Simulation summary

Task: estimate the transition-state theory on RPBE with r2SCAN+rVV10's prefactor result for a single W atom adsorbed at a close-packed step of Ir(100) (remark: the same calculation in r2SCAN+rVV10 missed its lab check on barriers; the adatom is metastable, as it's lower once it enters or rearranges the surface; the prefactor is assumed, and may be tenfold off).
Answer: rate constant k(25 °C) per path for descent of the step by the exchange mechanism 1.2e-05 s⁻¹, rate constant k(100 °C) per path for descent of the step by the exchange mechanism 0.037 s⁻¹, rate constant k(250 °C) per path for descent of the step by the exchange mechanism 330 s⁻¹ and rate constant k(400 °C) per path for descent of the step by the exchange mechanism 53000 s⁻¹

Task: estimate the transition-state theory on PBEsol with r2SCAN+rVV10's prefactor result for a single Nb adatom at an A step (with a square microfacet) of Cu(111) (remark: the same calculation in r2SCAN+rVV10 missed its lab check on barriers; the adatom is metastable, as it's lower once it enters or rearranges the surface; the prefactor is assumed, and may be tenfold off; only a scale, as the barrier is under 3 kT).
Answer: rate constant k(250 °C) per path for descent of the step by the exchange mechanism 1.1e+11 s⁻¹ and rate constant k(400 °C) per path for descent of the step by the exchange mechanism 1.9e+11 s⁻¹

Task: estimate the transition-state theory on RPBE with PBEsol's prefactor result for a single Sn atom adsorbed at a close-packed step of Rh(100) (remark: the same calculation in r2SCAN+rVV10 missed its lab check on barriers; the prefactor is assumed, and may be tenfold off).
Answer: rate constant k(25 °C) per path for descent of the step by the exchange mechanism 1.2e-08 s⁻¹, rate constant k(100 °C) per path for descent of the step by the exchange mechanism 0.00015 s⁻¹, rate constant k(250 °C) per path for descent of the step by the exchange mechanism 6.9 s⁻¹ and rate constant k(400 °C) per path for descent of the step by the exchange mechanism 2700 s⁻¹

Q: What does transition-state theory on RPBE with PBEsol's prefactor give for a single Ru atom adsorbed at a close-packed step of Nb(110) (remark: the same calculation in r2SCAN+rVV10 missed its lab check on barriers; the adatom is metastable, as it's lower once it enters or rearranges the surface; the slab's magnetism may be an artefact; the prefactor is assumed, and may be tenfold off)?
A: The rate constant k(25 °C) per path for descent of the step by the exchange mechanism is 2000 s⁻¹, the rate constant k(100 °C) per path for descent of the step by the exchange mechanism is 120000 s⁻¹, the rate constant k(250 °C) per path for descent of the step by the exchange mechanism is 1.3e+07 s⁻¹ and the rate constant k(400 °C) per path for descent of the step by the exchange mechanism is 1.8e+08 s⁻¹.

Q: What does transition-state theory on PBEsol with r2SCAN+rVV10's prefactor give for the Al monomer at an A step (square microfacet) on Zn(0001) (remark: the same calculation in r2SCAN+rVV10 missed its lab check on barriers; the adatom is metastable, as it's lower once it enters or rearranges the surface; the prefactor is assumed, and may be tenfold off; only a scale, as the barrier is under 3 kT)?
A: The rate constant k(25 °C) per path for descent of the step by the exchange mechanism is 1.3e+12 s⁻¹, the rate constant k(100 °C) per path for descent of the step by the exchange mechanism is 1.5e+12 s⁻¹, the rate constant k(250 °C) per path for descent of the step by the exchange mechanism is 1.7e+12 s⁻¹ and the rate constant k(400 °C) per path for descent of the step by the exchange mechanism is 1.9e+12 s⁻¹.

Task: estimate the transition-state theory on PBEsol with r2SCAN+rVV10's prefactor result for a single Pd atom adsorbed at a close-packed step of Pt(100) (remark: the same calculation in r2SCAN+rVV10 missed its lab check on barriers; the prefactor is assumed, and may be tenfold off).
Answer: rate constant k(25 °C) per path for descent of the step by the exchange mechanism 4.5e-10 s⁻¹, rate constant k(100 °C) per path for descent of the step by the exchange mechanism 1.1e-05 s⁻¹, rate constant k(250 °C) per path for descent of the step by the exchange mechanism 1.0 s⁻¹ and rate constant k(400 °C) per path for descent of the step by the exchange mechanism 610 s⁻¹

Q: What does transition-state theory on RPBE give for a single Ir adatom at an A step (with a square microfacet) of fcc Co(111) (remark: the same calculation in r2SCAN+rVV10 missed its lab check on barriers; the prefactor is assumed, and may be tenfold off; only a scale, as the barrier is under 3 kT)?
A: The rate constant k(25 °C) per path for descent of the step by the exchange mechanism is 8e+11 s⁻¹, the rate constant k(100 °C) per path for descent of the step by the exchange mechanism is 9.5e+11 s⁻¹, the rate constant k(250 °C) per path for descent of the step by the exchange mechanism is 1.2e+12 s⁻¹ and the rate constant k(400 °C) per path for descent of the step by the exchange mechanism is 1.3e+12 s⁻¹.